First-principles data

Crystal; Symmetry; Case; Functional; Remark; Result; experimental value
Be2MnCo; Fm-3m; (110) surface, 5.6 Å film; GGA-PBEsol; -; work function 5.01 eV; -
intermetallic CoPt2Ni2; Imm2; -; r2SCAN meta-GGA; -; "density of states within about 0.2 eV of the Fermi level 0.929 states/eV per atom; spin polarisation near the Fermi level -66.76 %; largest spin moment on one atom 2.081 μB"; -
Sb2Se2Te; R3m; 2D slab, 3 ML; rev-vdW-DF2; doubtful; electron affinity 5.61 eV; -
hexagonal-diamond germanium; -; (11-20) surface, d_slab = 6.0 Å, hydrogen termination; GGA-PBE; -; calculated smallest direct gap 2.457 eV; -
indium aluminum phosphide InAl5P6; P3m1; -; HSE06 hybrid DFT; -; "calculated widest gap near the Fermi level 2.089 eV; calculated gap between filled and empty levels 2.089 eV"; -
rock-salt PbTe; Fm-3m; (001) surface, 12.9 Å film; rev-vdW-DF2; -; calculated band gap 1.04 eV; bulk PbTe (Fm-3m): band gap = 0.32 eV (298 K)
Cd3S3Se2Zn2; R3m; -; GGA-PBEsol; -; calculated band gap 1.02 eV; -
zinc blende aluminum phosphide; F-43m; -; PET-MAD-S 1.6 (machine-learned potential); -; volume 20.5 Å³ per atom; -
CHf4N; Cmmm; (100) surface, film thickness 11.3 Å; GGA-PBEsol; -; surface energy 2.61 J/m²; -
niobium tungsten oxide NbW3O8; C222; -; DFT-LDA; -; volume 10.7 Å³ per atom; -
FeB4; Pnnm; (001) surface, 7.5 Å film; GGA-PBE; doubtful; "mean distance to the nearest neighbour 1.738 Å; distance between the film's outermost nuclei 5.812 Å; shortest distance between two atoms 1.637 Å"; -
Pa3Sb4; I-43d; neutral Sb vacancy, 28-atom cell, Sb-rich; r2SCAN meta-GGA; -; formation energy 2.99 eV; -
In2SSe; R3m; As replacing S (site 1 of 2), substituted fraction x = 1/8; DFT-LDA; -; substitution energy 1.79 eV; -
As2BeGe; R3m; (11-20) surface, film thickness 7.6 Å; r2SCAN meta-GGA; -; electron affinity 4.78 eV; -
NaInTe2; I4/mcm; (101) surface, 8.1 Å film; GGA-PBE; -; electron affinity 3.82 eV; -
NbWTe4; Cm; sheet, 1 layer; r2SCAN+rVV10; -; work function 5.07 eV; -